- amorphous Al<sub>2</sub>O<sub>3</sub> with 7.2 OH/nm², reaction O-H* + WOCl4 → O-WOCl3* + HCl, 1.11 nm² supercell: ωB97M-V//r2SCAN+rVV10 (remark: not checked against measurements; one patch of a glass that a learned potential made; other bonds change too; the slab has a lower form) reaction energy (from the separated reactants to the adsorbed products) -1.96 eV, reaction energy (from the separated reactants to the separated products) -1.41 eV, desorption energy of the gaseous product 0.55 eV
- amorphous indium gallium zinc oxide with an atomic ratio of In:Ga:Zn = 2:2:1, O atom (bonded to 2 In and 1 Ga; to 2 In and 2 Ga without the defect; 2.91 Å from the defect) at interstitial H (charge -1; as a hydroxyl; nearest metals In at 2.6 Å, Ga at 2.7 Å, In at 2.8 Å, In at 2.9 Å and In at 2.9 Å): LAK on r2SCAN geometries (remark: such values missed their lab check; a learned potential made the glass; the structure isn't a minimum in HSE06; metals trap two of the electrons, and in HSE06 such forms are almost never as stable as charge +1; includes a lasting rearrangement of the glass; the sign means little, as η is near 1) quadrupole coupling C_Q of ¹⁷O 4.81 MHz